cubic Pt (space group Fm$\bar{3}$m), interstitial O atom (O$_{i}$), lowest-energy site, O coordinated by 4 Pt | r²SCAN (remark: run without spin, though r2SCAN would give the crystal moments) | minimum O-Pt distance 2.00 Å | distance between the O atom and the closest Pt site of the perfect lattice 1.71 Å